Within LDA (VWN), Zr₂CN [Pnnm] is found to have a N(E) within ~0.2 eV of E_F of 0.373 states/eV per atom. Within DFT-r2SCAN, CaF2-type CoSi₂ (+3% (110) biaxial strain) is found to have a N(E) within ~0.2 eV of E_F of 0.344 states/eV per atom, an average Fermi velocity of 7.307 10⁵ m/s, a polarization-averaged intraband plasma energy of 6.309 eV, a ρ_0λ averaged over transport directions of 9.623 10⁻¹⁶ Ω m², a strain energy of 20.52 meV per atom and a mean in-plane normal stress in the tension-positive convention of 7.802 GPa. In experiments on unstrained CoSi2 (Fm-3m), the plasma energy is 5.8 eV (optical). L12 Pd₃Ag (-0.75% (001) biaxial strain) was studied in DFT (LDA), where its N(E) within ~0.2 eV of E_F equals 1.060 states/eV per atom. TiSTe [R-3m] was studied in PBEsol+SOC, where its N(E) within ~0.2 eV of E_F equals 0.450 states/eV per atom. Within r2SCAN+SOC, Co2PdSn4 [R-3m] (+1.5% biaxial strain in the (0001) plane) is found to have a N(E) within ~0.2 eV of E_F of 0.617 states/eV per atom, a strain energy of 4.855 meV per atom and a mean in-plane normal stress in the tension-positive convention of 2.727 GPa. LiBa2TiO6 [Fm-3m] (on the lattice of LiBa2RuO6) was studied in r2SCAN+rVV10 (remark: doubtful: a missing or small moment may come from starting with too little spin, or none), where its N(E) within ~0.2 eV of E_F equals 1.280 states/eV per atom and its largest local magnetic moment (spin contribution) equals 0.000 Bohr magnetons. FeB [P-6m2] (+1.5% (11-20) biaxial strain) was studied in DFT-r2SCAN, where its N(E) within ~0.2 eV of E_F equals 0.417 states/eV per atom, its average Fermi velocity equals 3.812 10⁵ m/s, its strain energy equals 7.072 meV per atom and its mean in-plane normal stress in the tension-positive convention equals 9.253 GPa. Within HSEsol, infinite-layer SrCuO₂ (ε = +2.25% along [100], all other strain components zero) is found to have a N(E) within ~0.2 eV of E_F of 0.140 states/eV per atom, a strain energy of 5.184 meV per atom and a uniaxial normal stress (compression negative) of 5.591 GPa. RuNbCN [Amm2] was studied in DFT-PBEsol, where its N(E) within ~0.2 eV of E_F equals 0.488 states/eV per atom. FeRh₂In [P4/mmm] (external pressure of 12 GPa) was studied in vdW-DF2, where its N(E) within ~0.2 eV of E_F equals 0.764 states/eV per atom, its average Fermi velocity equals 2.509 10⁵ m/s, its spin polarization near E_F equals -68.16 % and its largest local magnetic moment (spin contribution) equals 3.172 Bohr magnetons. Within DFT-HSE06, LaPdGe₂Si [I4mm] (-2% (100) biaxial strain) is found to have a N(E) within ~0.2 eV of E_F of 0.216 states/eV per atom and a mean in-plane normal stress in the tension-positive convention of -4.194 GPa. TiWZn₄ [P4/mmm] was studied in WC, where its N(E) within ~0.2 eV of E_F equals 0.425 states/eV per atom. Pb₅C₄Ge [I-4m2] was studied in OFR2, where its N(E) within ~0.2 eV of E_F equals 0.136 states/eV per atom. Au₄Sn₃ [I4/mmm] was studied in DFT-PBEsol, where its N(E) within ~0.2 eV of E_F equals 0.358 states/eV per atom. Within DFT (LDA), Ca₃AlO [Pm-3m] (ε = +1% along [110], all other strain components zero) is found to have a N(E) within ~0.2 eV of E_F of 0.737 states/eV per atom, a strain energy of 0.703 meV per atom and a uniaxial normal stress (compression negative) of 1.097 GPa. Within vdW-DF2, NiGa₂Se₄ [I-4] is found to have a N(E) within ~0.2 eV of E_F of 0.636 states/eV per atom, a spin polarization near E_F of -74.72 % and a largest local magnetic moment (spin contribution) of 1.119 Bohr magnetons.